Simulation summary

| compound | theory | remark | result |
|---|---|---|---|
| indium phosphide (110) [F-43m] deposited on barium titanate (100) [P4mm] | r²SCAN+rVV10 with HSE06 band edges | - | E_v(InP) - E_v(BaTiO3) 1.97 eV; E_c(InP) - E_c(BaTiO3) 0.07 eV |
| Pbca PdSe2(001) on Fd-3m CoCr2O4(100) | r²SCAN+rVV10 with HSE06 band edges | - | E_v(PdSe2) - E_v(CoCr2O4) 1.55 eV |
| Cmce Bi2TeO6(010) on C2221 Y3TaO7(010) | r²SCAN+rVV10 with HSE06 band edges | - | E_v(Bi2TeO6) - E_v(Y3TaO7) 0.11 eV; E_c(Bi2TeO6) - E_c(Y3TaO7) -1.99 eV |
| Pm-3m CsBr(110) on F-43m SiC(110) | r²SCAN+rVV10 with HSE06 band edges | - | E_v(CsBr) - E_v(SiC) -2.10 eV; E_c(CsBr) - E_c(SiC) 1.25 eV |
| gallium phosphide (110) [F-43m] deposited on boron nitride (0001) [P63/mmc] | r²SCAN+rVV10 with HSE06 band edges | - | E_v(GaP) - E_v(BN) 1.14 eV; E_c(GaP) - E_c(BN) -2.17 eV |
| tungsten trioxide (001) [P4/nmm] deposited on magnesium scandium sulfide (100) [Fd-3m] | r²SCAN+rVV10 with HSE06 band edges | - | E_v(WO3) - E_v(MgSc2S4) -2.33 eV; E_c(WO3) - E_c(MgSc2S4) -3.27 eV |
| RuIn3 (100) [P42/mnm] deposited on tellurium dioxide (110) [P41212] | r²SCAN+rVV10 with HSE06 band edges | - | E_v(RuIn3) - E_v(TeO2) 0.93 eV; E_c(RuIn3) - E_c(TeO2) -2.64 eV |
| silver indium sulfide (103) [I-42d] deposited on copper indium diselenide (103) [I-42d], lattice match 3 | r²SCAN+rVV10 | not checked against measurements | E_v(AgInS2) - E_v(CuInSe2) -0.67 eV; E_c(AgInS2) - E_c(CuInSe2) 0.11 eV |
| Cu3VS4 (100) [P-43m] deposited on K3OI (100) [Pm-3m] | r²SCAN+rVV10 with HSE06 band edges | - | E_v(Cu3VS4) - E_v(K3OI) -0.72 eV; E_c(Cu3VS4) - E_c(K3OI) -1.08 eV |
| I4/mmm Bi2O2Te(103) on R-3m RbPrSe2(10-11) | r²SCAN+rVV10 with HSE06 band edges | 4f levels left out | E_v(Bi2O2Te) - E_v(RbPrSe2) 0.78 eV |
| molybdenum trioxide (100) [Pnma] deposited on CaZn2P2 (10-11) [P-3m1] | r²SCAN+rVV10 with HSE06 band edges | - | E_v(MoO3) - E_v(CaZn2P2) -3.05 eV; E_c(MoO3) - E_c(CaZn2P2) -1.34 eV |
| copper indium diselenide (101) [I-42d] deposited on cadmium germanium arsenide (101) [I-42d], lattice match 2 | DFT-HSE06 | this method missed its lab check | E_v(CuInSe2) - E_v(CdGeAs2) -0.62 eV; E_c(CuInSe2) - E_c(CdGeAs2) -0.34 eV |
| F-43m CuI(100) on I-42d MgGeAs2(001) | r²SCAN+rVV10 with HSE06 band edges | not checked against measurements | E_v(CuI) - E_v(MgGeAs2) 0.38 eV; E_c(CuI) - E_c(MgGeAs2) 1.42 eV |
| indium monoselenide (0001) [R3m] deposited on La3TaO7 (110) [Cmcm] | r²SCAN+rVV10 with HSE06 band edges | - | E_v(InSe) - E_v(La3TaO7) 0.31 eV; E_c(InSe) - E_c(La3TaO7) -3.49 eV |
| zinc tin antimonide (110) [I-42d] deposited on silver aluminum telluride (110) [I-42d], lattice match 3 | r²SCAN+rVV10 | this method missed its lab check | E_v(ZnSnSb2) - E_v(AgAlTe2) 0.76 eV; E_c(ZnSnSb2) - E_c(AgAlTe2) -0.76 eV |
| NaTlO2 (10-11) [R-3m] deposited on CaGe2O5 (100) [P-1] | r²SCAN+rVV10 with HSE06 band edges | - | E_v(NaTlO2) - E_v(CaGe2O5) 1.26 eV; E_c(NaTlO2) - E_c(CaGe2O5) -1.59 eV |